DFT results

According to MACE-MPA-0 (machine-learned potential), Zr2AlO (P63/mmc) (remark: doubtful: it relaxed to a cell whose proportions differ from the given one's by over 8%; without LO-TO splitting) has a highest Γ-point phonon frequency of 371 cm^-1.

At the GGA-PBEsol level, CuCd2GaS4 (Pmn21) shows a calculated band-gap energy of 0.71 eV.

At the LDA level, Si2H2Cl4 (P21/c) (remark: doubtful) shows a hole effective mass (harmonic mean over directions) of 5.804 mₑ.

According to GGA-PBEsol, In4NPAs2 (P3m1) (at 1 GPa) has an atomic volume of 23.7 Å3/atom.

At the SevenNet-l3i5 (machine-learned potential) level, Rb2CdSi (Cmcm) shows a ΔHf of -0.01 eV/atom.

At the rigid-ion Morse (force field) level, MgZnO2 (C2/m) shows an atomic volume of 9.3 Å3/atom.

At the GGA-PBEsol level, InLaAu2Zn2 (C2/m) (remark: doubtful: it relaxed to a cell whose proportions differ from the given one's by over 8%) shows a C33 of 96.25 GPa, a C44 of 28.01 GPa, a νH of 0.353, a polycrystalline longitudinal sound velocity of 3.474 km s⁻¹, a polycrystalline transverse sound velocity of 1.658 km s⁻¹ and an elastic Debye temperature θD of 203.4 K.

At the r²SCAN level, VTi5Al2 (R-3m) (remark: doubtful) shows a ΔHf of -0.26 eV/atom.

At the GGA-PBEsol level, In3AlGa2P3Sb3 (P31m) (on the lattice of In3AlGa2As3Sb3) shows a C44 of 23.60 GPa, a νH of 0.234, a polycrystalline longitudinal sound velocity of 4.217 km s⁻¹, a polycrystalline transverse sound velocity of 2.486 km s⁻¹ and an elastic Debye temperature θD of 268.5 K.

According to Buckingham (force field), brookite TiO2 (Pbca) (+3.38% shear strain between [001] and [010]) has an energy difference ΔE with respect to the unstrained lattice of 5.953 meV/atom and a shear component of the stress tensor of 5.334 GPa.

As measured, CuGaSnSe4 (tetragonal) has a band gap of 1.42 eV. According to r²SCAN, CuGaSnSe4 (I-4) has a calculated band-gap energy of 0.79 eV.

At the r²SCAN level, Ag3AuCd2O8 (P-1) shows a calculated band-gap energy of 1.03 eV.

At the LDA level, Zr4NbN4 (I4/m) (on the lattice of Ti4NbN4) shows a density of electronic states g(E) within roughly 0.2 eV on either side of the Fermi level of 0.349 states/eV per atom.

According to PET-MAD-S 1.6 (machine-learned potential), Ni3AgSb2Bi (Cm) (-0.75% uniaxial strain along [001]) has an atomic volume of 18.3 Å3/atom.

At the SevenNet-0 (machine-learned potential) level, HfZr3Sn2As2 (P3m1) (remark: without LO-TO splitting) shows a highest Γ-point phonon frequency of 198 cm^-1.

At the rev-vdW-DF2 level, CBr4 (Fdd2) shows a ΔHf of -0.01 eV/atom.

At the r²SCAN level, KLaBr4 (P4/mmm) shows a ΔHf of -2.29 eV/atom.

At the r²SCAN level, Li3MoO3H3 (R3) shows an atomic volume of 9.9 Å3/atom.

According to GW (G0W0@r2SCAN), BiAsSe3 (P21/m) has a calculated lowest direct band-gap energy E_dir of 1.142 eV.

At the GGA-PBEsol level, Hf2RhCu3 (P4mm) shows a R(589 nm) of 45.30 %, a refractive index at a wavelength of 589 nm of 3.624, an Im(ñ) at 589 nm of 2.263, a refractive index at a wavelength of 193 nm of 1.371 and an Im(ñ) at 193 nm of 2.334.

According to HSE, Mg2Cd2ZnS5 (P1) (P1 order with 50% unlike pairs) has a theoretical density of 3.579 g/cm3, an average nearest-neighbor distance ⟨dNN⟩ of 2.427 angstrom, a lattice constant a of 6.962 angstrom, a length of lattice vector b of 8.079 angstrom and a c-axis lattice parameter of 9.015 angstrom.

According to TASK, MgPb2ZnSe4 (I-4) has a hole effective mass (harmonic mean over directions) of 0.723 mₑ.

According to LAK, Mo3NbCN3 (Amm2) (on the lattice of Zr3NbCN3) has a calculated band-gap energy of 0.00 eV.

At the PBEsol+DMFT level, W5Mn (Cmmm) shows a maximum dynamically screened moment of a d shell in the paramagnetic state of 1.364 μB, a largest instantaneous d-shell magnetic moment of 2.291 μB and a quasiparticle mass enhancement of 1.979.